DFT results

Mo substituting for one Ti atom 4.2 Å beneath the Si-terminated (021) surface of C49-TiSi2, axes a < c < b; rev-vdW-DF2 (remark: the real surface would probably be partly covered by its own adatoms); height h of Mo above the top atoms of the bare surface: -4.21 Å; shift of Mo from its lattice site: 0.07 Å; shortest Mo–Si distance: 2.57 Å; AIM atomic charge q_Mo: 0.21 e; Δr_max (host atoms): 0.09 Å